hexagonal Mg₈Co in P-62m | PET-OMat-S (machine-learned potential) | bulk modulus K: 36 GPa
monoclinic Co₇V₃ in C2/m | MACE-MPA-0 (machine-learned potential) | bulk modulus K: 212 GPa
MnFe3 in I4/mmm | PET-OMat-S (machine-learned potential) | bulk modulus K: 56 GPa
orthorhombic SnPd₂Ca in Pmmn | PET-MAD-S 1.6 (machine-learned potential) | bulk modulus K: 46 GPa
hexagonal GaInSeTe in P6₃mc | PET-MAD-S 1.6+D3(BJ) (machine-learned potential) | bulk modulus K: 27 GPa
tetragonal Al₂NiCoIr₂Hf₂ in P-4m2 | PET-OMat-S (machine-learned potential) | bulk modulus K: 186 GPa
triclinic In₆Te₄SeS₃ in P1 | PET-OMat-S (machine-learned potential) | bulk modulus K: 33 GPa
rhombohedral TaS₂H in R3m | rev-vdW-DF2 | bulk modulus K: 59 GPa
rhombohedral Zn₃Ni₂Pd₂ in R-3m | DFT (PBEsol) | bulk modulus K: 173 GPa
monoclinic Pb₃Zn₂Pt₆Sb in Pm | r2SCAN meta-GGA | bulk modulus K: 116 GPa
orthorhombic Sn₂RhCo₃Sc₂ in Fmmm | DFT (PBEsol) | bulk modulus K: 152 GPa
Y3Sc4N7 in I4mm | DFT (PBEsol) | bulk modulus K: 186 GPa
monoclinic GaAu₂Te₃ in Cc | DFT (PBEsol) | bulk modulus K: 59 GPa
CsZnCd3PAs2 in Fmmm | SevenNet-l3i5 (machine-learned potential) | bulk modulus K: 26 GPa
tetragonal PtNi₃Ta₈ in P422 | EAM (force field) | bulk modulus K: 168 GPa
tetragonal InCo₂Hf₂ in P4/mbm | PET-OMat-S (machine-learned potential) | bulk modulus K: 135 GPa
Gd3CuO6 in P-1 | DFT (PBEsol) | bulk modulus K: 135 GPa
Zr2PtSi2Ge in Pmn21 | DFT (PBEsol) | bulk modulus K: 161 GPa
V2Mo3Cr4 in P-3m1 | DFT (PBEsol) | bulk modulus K: 261 GPa
orthorhombic AlY₃N in Cmcm | PET-MAD-S 1.6 (machine-learned potential) | bulk modulus K: 69 GPa
hexagonal MoSeTe in P6₃mc | rev-vdW-DF2 | bulk modulus K: 46 GPa
tetragonal SnGeSe₄ in P-42c | PET-OMAD-S (machine-learned potential) | bulk modulus K: 22 GPa
trigonal Li₂TeF₆ in P-31m | PET-MAD-S 1.6 (machine-learned potential) | bulk modulus K: 59 GPa
orthorhombic Zn₈SeTe₇ in Pmm2 | HSE06 hybrid DFT | bulk modulus K: 49 GPa